Calculations on Na3EuF7 in Cm with r2SCAN shifted to the HSE06 gap yield a refractive index extrapolated to infinite wavelength of 1.86, a clamped-ion dielectric permittivity ε(∞) of 3.47, an index of refraction at 589 nm of 1.16, a birefringence Δn at long wavelengths of 0.321, a birefringence value (Δn) at λ = 589 nm of 0.218 and a photon energy hν at the 1 per micron onset of direct absorption of 1.38 eV.

With r²SCAN, we obtain for La3MgPd12 in P4/mmm a stiffness coefficient c11 of 166 GPa, a stiffness coefficient c12 of 96.9 GPa, a stiffness coefficient c13 of 102 GPa, a stiffness coefficient c33 of 164 GPa, a stiffness coefficient c44 of 50.4 GPa and a stiffness coefficient c66 of 45.9 GPa.

Calculations on SrPd3O6 in Cmmm with r²SCAN yield a density of states at the Fermi level of 0.074 per eV per atom.

Calculations on BaAuTeF in P4/nmm with r2SCAN+rVV10 yield a theoretical smallest valence-to-conduction band separation at the same k-point of 0.88 eV and a theoretical E_gap with SO coupling of 0.83 eV.

With r²SCAN, we obtain for SrAu4Si2 in Cmmm a position of the reflectivity dip of 660 nm and a R_min at the reflectivity dip of 48 %.

Calculations on ordered Sr1.5Ca1.5Pd2 in Amm2 with r²SCAN (remark: metallic, and in good metals electrons carry most of the heat) yield a ratio of bulk to shear moduli (K/G) of 2.04, a P-wave velocity VP of 3.65 km s⁻¹, a shear wave velocity of 1.99 km s⁻¹, an average sound velocity of 2.22 km s⁻¹, a θ_Debye of 219 K and a κph,min of 0.47 W/(m K).

Calculations on gamma-MnSe with r2SCAN shifted to the HSE06 gap yield a real part of the refractive index at 589 nm with the electric field perpendicular to c of 2.50 and an index of refraction for c-polarized light (589 nm) of 2.53. Experiment gives MnSe (Fm-3m) a refractive index of 2.83 (long-wavelength limit, n infinity).

With r²SCAN, we obtain for Ca2CuO3 in Immm a VB1–VB2 splitting in the spin channel of the VBM of 1.05 eV.

Calculations on C32H26CuN8O10 in P-1 with HSE yield a largest unsigned sphere-projected magnetic moment among copper sites of 0.74 μB.

Calculations on Ca4Rh3 in C2/c with r²SCAN yield a stiffness coefficient c46 of -6.0 GPa.

Calculations on RbPbSnBr5 in C2/c with r2SCAN+rVV10 yield a mean atomic volume of 38.1 A^3/atom.

Calculations on Ti3ZnAl in Cmcm with r²SCAN yield an average QTAIM atomic volume of Ti of 14.1 Å³, an average QTAIM atomic volume of Zn of 20.2 Å³ and an average QTAIM atomic volume of Al of 18.3 Å³.

Calculations on K2AgU3Se8 in Cm with r2SCAN+rVV10 yield an E_f of -1.32 eV per atom.

Calculations on Ba3YMg4 in P4/mmm with r²SCAN yield a real dielectric function ε1(633 nm) of -1.6 and an imaginary permittivity ε″ at 633 nm of 11.

Calculations on Ca2Pd6Sn in P-3m1 with r²SCAN yield a D(EF) with spin-orbit interaction of 0.33 per eV per atom.

Calculations on Mg2Pt8As in P4/mmm with r²SCAN yield a theoretical E_gap with SO coupling of 0.00 eV.